Calculated properties

r²SCAN gives a Zn atom (neighbours O at 1.91, 1.96, 1.98 and 2.19 Å; nearest metal Zn at 2.87 Å; 4.74 Å from the defect) at an O vacancy holding one H (charge 0; as H on metal; the missing O was bonded to 1 Ga and 3 Zn; nearest metals Zn at 1.6 Å, Ga at 1.9 Å, Zn at 2.3 Å, Zn at 2.3 Å and Ga at 3.2 Å) in a-Ga-Zn-O (cation ratio Ga:Zn = 1:5) (remark: not checked against measurements; a learned potential made the glass; it may ionize in a larger cell; the isotropic part lacks core polarization; this form is never the stable one in HSE06) an isotropic ⁶⁷Zn hyperfine coupling of 13.4 MHz, a principal ⁶⁷Zn hyperfine value (smallest in size) of 12.8 MHz, a principal ⁶⁷Zn hyperfine value (middle in size) of 13.5 MHz and a principal ⁶⁷Zn hyperfine value (largest in size) of 14.0 MHz.

LAK on r2SCAN geometries gives a Zn atom (neighbours O at 1.94, 1.95, 1.96 and 2.07 Å; nearest metal Ga at 2.63 Å; 4.95 Å from the defect) at an O vacancy holding one H (charge 0; as H on metal; the missing O was bonded to 2 In and 1 Ga; nearest metals Ga at 2.0 Å, In at 2.3 Å, In at 2.9 Å, Ga at 3.0 Å and In at 3.5 Å) in amorphous InGaZnO4 of low density (5.24 g/cm³) (remark: not checked against measurements; a learned potential made the glass; it may ionize in a larger cell; the isotropic part lacks core polarization; this form is never the stable one in HSE06) an isotropic ⁶⁷Zn hyperfine coupling of 21.7 MHz, a principal ⁶⁷Zn hyperfine value (smallest in size) of 18.2 MHz, a principal ⁶⁷Zn hyperfine value (middle in size) of 20.7 MHz and a principal ⁶⁷Zn hyperfine value (largest in size) of 26.3 MHz.

HSE06 on r2SCAN geometries gives a Zn atom (neighbours O at 1.90, 1.98 and 2.03 Å; H at 1.67 Å; nearest metal Ga at 2.98 Å; 1.67 Å from the defect) at an O vacancy holding one H (charge 0; as H on metal; the missing O was bonded to 1 Ga and 3 Zn; nearest metals Zn at 1.8 Å, Zn at 1.9 Å, Ga at 1.9 Å, Ga at 2.9 Å and Zn at 3.0 Å) in amorphous Ga-Zn oxide (Ga:Zn = 1:1) (remark: not checked against measurements; a learned potential made the glass; it may ionize in a larger cell; the isotropic part lacks core polarization; this form is never the stable one in HSE06) an isotropic ⁶⁷Zn hyperfine coupling of 10.8 MHz, a principal ⁶⁷Zn hyperfine value (smallest in size) of 7.1 MHz, a principal ⁶⁷Zn hyperfine value (middle in size) of 9.1 MHz and a principal ⁶⁷Zn hyperfine value (largest in size) of 16.1 MHz.